aqueous reaction Si(NHSiH3)(OH)2-NHSiH3 + HF + H3O⁺ (Si–N cleavage, silicon nitride cluster model), associative reaction path, 1 M etchant as a preformed complex, 3 added explicit waters | r2SCAN-D4/SMD//B3LYP-D4 (remark: this method missed its lab check) | G_rel of intermediate 2 (adduct, 25 °C, reference: reactants at infinite separation) -19.6 kJ mol⁻¹ | Gibbs free energy of the second transition state (H transfer) relative to the separated reactants at 25 °C -15.7 kJ mol⁻¹ | ΔG(INT3, adduct) vs. separated reactants at 25 °C -42.0 kJ mol⁻¹
aqueous cleavage of the Si-O bond of Si(OH)2F-OH by F⁻ with NH4⁺, associative reaction path, 1 M etchant as a preformed complex, 3 added explicit waters | r2SCAN-D4/SMD//B3LYP-D4 (remark: this method missed its lab check; a structure keeps a stray imaginary mode) | G_rel of intermediate 2 (adduct, 25 °C, reference: reactants at infinite separation) 37.6 kJ mol⁻¹